Calculated properties

We ran HSE06 on Si dangling bond back-bonded to two Si and one O near the interface of the HfO2/SiO2/Si(001) stack (0.5 Å into the Si from interface 4, the lower (001) face of Si against SiO2, total charge +1, reaction: Si-F → bare Si + F in a nearby bond) (remark: one path at one site in one model; not checked against measurements) and found that its reverse barrier is 1.16 eV. When one Xe atom in amorphous SiO2 of low density (at one cell's lowest site, centred 3.75 Å from the nearest atom of the undisturbed glass, closest contact Xe to O 3.76 Å) is calculated with r2SCAN on r2SCAN+rVV10 geometries (remark: not checked against measurements; the glass is a bond-switching model), the gas insertion energy E_ins (w.r.t. the free gas, negative for binding) is -0.10 eV. When a Zn atom (bonded to 4 O at 1.97 to 2.06 Å) in a-InGaZnO4 cooled at a rate of 3 × 10¹² K/s (no defects, quench #4) is calculated with HSE06 on r2SCAN geometries (remark: such values missed their lab check; a learned potential made the glass), the ⁶⁷Zn NQCC (C_Q) is 25.1 MHz. When the aqueous-phase oxidation of GeH(GeH3)2-SiH3 (a model cluster for SiGe) with H2O2 at the Ge-Si bond (reactants plus 3 explicit H2O, etchant conc. 1 M, multistep oxidative route) is calculated with ωB97M-V/SMD//B3LYP-D4 (remark: this method missed its lab check; ωB97M-V's barriers for Ge and SiGe are far above those from measured etch rates), the gas-phase electronic energy term in the Gibbs free energy barrier ΔG‡ at 25 °C is 53.0 kJ mol⁻¹, the continuum solvation contribution to ΔG‡ at 25 °C is 22.9 kJ mol⁻¹, the zero-point component ΔE_ZPE of the Gibbs activation energy at 25 °C is -0.6 kJ mol⁻¹, the thermal correction to ΔH‡ at 25 °C (ZPE not included) is -3.5 kJ mol⁻¹ and the −TΔS contribution to ΔG‡ at 25 °C is 59.8 kJ mol⁻¹. We ran PBEsol on Ruddlesden-Popper Ca3Hf2O7 ((001) film at 0% biaxial strain, space group Cmc21, the ideal Ruddlesden-Popper cell's axes a ≤ b) (remark: not checked against measurements) and found that its lattice parameter along the a axis is 4.002 Å, its cell parameter along the b axis is 4.002 Å, its lattice parameter c is 19.703 Å, its unit-cell volume per formula unit (V/Z) is 157.77 Å^3 and its avg. ∠M–X–M (X = anion linking MX₆ octahedra) is 146.9 deg. When the reaction N-H* + Ru(tmm)(CO)3 → N-Ru(CO)3(tmm·H)* (Ru(tmm)(CO)3 = tricarbonyl(trimethylenemethane)ruthenium) on amorphous Si3N4 film surface with NH2 and NH site densities of 4.3 and 4.3 nm⁻², respectively (1.16 nm² slab cell, gas phase at 10 Pa) is calculated with transition-state theory on rev-vdW-DF2//r2SCAN+rVV10 (remark: this method missed its lab check on sticking probabilities; its edge-sharing tetrahedra may be unusually reactive; one patch of a glass that a learned potential made; the adsorbed and transition states count from slightly different forms of the surface; the product can fall back, so it assumes a further step that takes 1 s; the reference surface relaxed to a lower form; the saddle may be that of another motion; the slab has a lower form; with estimated vibrations), the log10(net TOF / s⁻¹) at 150 °C, without competing reactions is -10.9, the log10(net TOF / s⁻¹) at 250 °C, without competing reactions is -11.4, the log10(net TOF / s⁻¹) at 350 °C, without competing reactions is -11.8 and the log10(net TOF / s⁻¹) at 450 °C, without competing reactions is -12.0. We ran rev-vdW-DF2//r2SCAN+rVV10 on Ti(OMe)4 adsorbed on Si(100)-(2×1), with one Cl on each dimer atom (molecularly adsorbed at 0.85 per nm²) (remark: not checked against measurements; counts from the monomer, though the vapour can be largely dimers; at best metastable, as a reacted form is lower in r2SCAN+rVV10) and found that its electronic adsorption energy ΔE_ads, exothermic negative is -0.45 eV. We ran LDA on undoped tetragonal Hf0.5Zr0.5O2 (P42/nmc) with charge-uncompensated vacancies on 3.12% of O sites (fully relaxed Hf16Zr16O62 supercell, one special quasi-random structure) (remark: not checked against measurements) and found that its shortest pseudocubic lattice parameter is 5.012 Å, its intermediate edge length of the pseudocubic cell is 5.013 Å and its largest of the three pseudocubic cell lengths is 5.098 Å. We ran r2SCAN-D4/SMD//B3LYP-D4 on the transformation of H3PO4 + Si(OH)3(OSiF3) into Si(OH)3(OP(O)(OH)2) + SiF3(OH) with H2O as the solvent (1 M in pure H2O, no dissociation, no explicit solvent waters) (remark: checked against only a few measurements) and found that its reaction Gibbs energy ΔrG at 25 °C is 7.5 kJ mol⁻¹. When adsorbed Ta(C2H5)(CH3)3Cl + adsorbed H → adsorbed Ta(CH3)3Cl + adsorbed C2H6 on Al-terminated Al3Ta(110) is calculated with r2SCAN+rVV10//rev-vdW-DF2 (remark: the same calculation in rev-vdW-DF2 missed its lab check; a lower minimum lies just before the saddle; only an estimate, as no saddle converged), the activation energy relative to the separately adsorbed reactants is 0.53 eV. We ran HSE06 on interstitial La in CuAu-I ordered InGaAs2 (P-4m2) (an ordered alloy, in the lowest form on its migration path) (remark: a rival form or path lies close; not checked against measurements) and found that its relaxation volume at charge +3, Fermi level at the top of the valence band is 45.5 Å^3 and its Ω_rel for q = +3 with EF at the conduction-band minimum is 95.5 Å^3. When the gas-phase reaction Al(tBu)3 → AlH(tBu)2 + Me2C=CH2 is calculated with transition-state theory on ωB97M-V//PBE0-D3(BJ) (remark: not checked against measurements), the base-10 logarithm of the high-pressure limiting rate constant (in s⁻¹) at 200 °C is -1.1, the base-10 logarithm of the high-pressure limiting rate constant (in s⁻¹) at 300 °C is 1.4 and the base-10 logarithm of the high-pressure limiting rate constant (in s⁻¹) at 400 °C is 3.2. We ran r2SCAN on a Rh_Hf center in m-HfO2 (q = -1) (remark: such values missed their lab check, which had only other elements; the frozen core may make Hf's shifts 10 to 20% too large) and found that its initial-state Hf 4f BE shift vs. pristine bulk (one atom, 3.1 Å from defect center) is -0.18 eV, its initial-state contribution to the Hf 4f XPS binding-energy shift from the pristine crystal, averaged over 2 atoms 3.3 Å from the defect centre is -0.16 eV, its initial-state Hf 4f BE shift vs. pristine bulk (one atom, 3.4 Å from defect center) is -0.22 eV, its Hf 4f binding energy shift from the defect-free crystal in the initial-state approximation, for one atom 3.6 Å from the defect centre (lower value of 2 site types at this distance) is -0.39 eV, its initial-state ΔEB(Hf 4f) w.r.t. perfect crystal (one atom at r = 3.6 Å from defect center, higher-valued of 2 site types at this r) is -0.31 eV and its initial-state Hf 4f BE shift vs. pristine bulk (one atom, 3.8 Å from defect center) is -0.39 eV. When a Zn atom (neighbours O at 1.92, 1.94 and 2.14 Å; H at 1.68 Å; nearest metal Zn at 3.05 Å; 1.68 Å from the defect) at an O vacancy holding one H (charge +1; as H on metal; the missing O was bonded to 2 Ga and 2 Zn; nearest metals Zn at 1.8 Å, Zn at 2.0 Å, Ga at 2.5 Å, Zn at 3.0 Å and Ga at 3.0 Å) in amorphous Ga-Zn-O with Ga:Zn = 1:1 is calculated with r2SCAN ΔSCF (remark: not checked against measurements; a learned potential made the glass; without the cell's charged background, about 0.2 eV higher per unit of positive charge), the Zn 2p binding energy relative to the average for zinc in the defect-free film is 0.03 eV. We ran r2SCAN-D4//ωB97X-D3(BJ) on the gas-phase dissociative electron attachment e⁻ + Nb(NtBu)Br3 → Nb(NtBu)Br2⁻ + Br (remark: not checked against measurements) and found that its thermochemical onset at 0 K is 2.32 eV. When NF3 adsorbed at the hydroxylated (111) facet of bixbyite-structured Y2O3 bearing 3.1 bridging OH groups per nm² (coverage 0.52 per nm², reacted: split into NO (with O from the surface, on O and Y) and 3 × F (on Y), 3 F-N bonds opened) is calculated with ωB97M-V//r2SCAN+rVV10 (remark: not checked against measurements; other products may be lower), the reactive adsorption energy relative to the gas-phase molecule (negative = exothermic) is -6.78 eV. When the reaction Al-O + H2O → Al-OH + H-O of one molecule with one Al-O bond in Al2SiO5 in the amorphous state (at the top of the reaction barrier for one typical 1.81 Å bond, first shell of the attacked Al: 4 O, of the leaving O: 3 Al at 110° and 115° to the bond) is calculated with r2SCAN+rVV10 (remark: a learned potential made the glass; other bonds change too; the attacked bond doesn't fully break), the attacked-Al Bader charge is 2.50 e, the Bader charge q(O) of the leaving atom is -1.56 e, the QTAIM charge of the molecule's O atom is -1.45 e and the transferred-H Bader charge is 0.63 e. When a Sn_Li center in LiNbO3-type LiTaO3 (dopant-favourable growth limit, (Δμ_Sn, Δμ_Li) = (0, -2.39) eV with respect to the elements) is calculated with r2SCAN with HSE06 band edges (remark: not checked against measurements), the E_form at the VBM (q = +3) is -9.45 eV, the E_form at the VBM (q = +2) is -4.98 eV, the E_form at the VBM (q = +1) is -1.33 eV and the defect formation energy at mid-gap is -1.29 eV. When CH2CHCH2O adsorbed on Cu(111) is calculated with optB88-vdW//rev-vdW-DF2 (remark: the same calculation in rev-vdW-DF2 missed its lab check), the energy of formation from CH4(g), H2O(g) and H2(g) is 3.25 eV. We ran RPBE//rev-vdW-DF2 on the reaction SiH3CH3* → CH3* + SiH3* on Si-terminated TiSi(210) (axes b < c < a) (remark: not checked against measurements) and found that its reaction energy with each species adsorbed separately is 0.62 eV. We ran r2SCAN-D4/SMD//B3LYP-D4 on the aqueous cleavage of the B-O bond of B(OH)2-OPO(OH)2 (a cluster model of borophosphosilicate glass) by acid hydrolysis with H3O⁺ (3 additional explicit water molecules, 1 M etchant, associative mechanism) (remark: this method missed its lab check; in ωB97M-V/SMD it lies below a neighboring minimum, so is no barrier from that side; probably too high, as the hydronium must stay beside the bond) and found that its G(TS2) − G(separated reactants) for H transfer at 25 °C is 22.4 kJ mol⁻¹. When the transition state of the gas-phase silylation MoO2Br2 + SiH2Cl2 → MoO2(SiHCl2)Br + HBr (singlet path) is calculated with ωB97X-D3(BJ), the length of the Mo-Br bond being cleaved is 2.74 Å, the MBO(Mo–Br) for the breaking bond is 0.53, the length of the H-Si bond being cleaved is 2.03 Å, the MBO(H–Si) for the breaking bond is 0.12, the r(Mo–Si) for the bond being formed is 2.64 Å and the Mayer bond order (MBO) of the Mo–Si bond being formed is 0.72. When hydrogen interstitial defect in amorphous In-Ga-Zn oxide of metal composition In:Ga:Zn = 1:4:1 (174-atom supercell, sample 3) is calculated with r2SCAN + transition-state theory (remark: a learned potential made the glass; the activation energy is too high, to judge by measurements), the trap-limited defect diffusivity at 100 °C as log10(D in cm²/s), EF at the CBM, trapping in charge state -1 is -19.6, the trap-limited defect diffusivity at 200 °C as log10(D in cm²/s), EF at the CBM, trapping in charge state -1 is -15.8, the trap-limited defect diffusivity at 300 °C as log10(D in cm²/s), EF at the CBM, trapping in charge state -1 is -13.4 and the trap-limited defect diffusivity at 400 °C as log10(D in cm²/s), EF at the CBM, trapping in charge state -1 is -11.6. When the formation of Hf(CH3O)3(HCHO) and H2 from Hf(CH3O)4 and a free H atom via gas-phase abstraction is calculated with PBE0-D3(BJ)//ωB97X-D3(BJ) (remark: the same calculation in ωB97M-V missed its lab check on activation energies), the ΔH‡ (298 K, doublet path, vs. separated reactants) is 6.2 kJ mol⁻¹.